Simulation summary

wurtzite GaN [P6<sub>3</sub>mc], N vacancy next to Fe incorporated on the Ga sublattice, charge 0, spin 2, about Cs symmetry, nucleus: Ga with 4 N at 1.91 to 1.96 Å, 3.21 Å from the atom with the most spin, mean of 2 alike by PBEsol on HSE06 geometries (remark: the isotropic part lacks core polarization) => Fermi contact term for ⁶⁹Ga 6.83 MHz, b(⁶⁹Ga) (axial hf term, A∥ = a + 2b) 0.88 MHz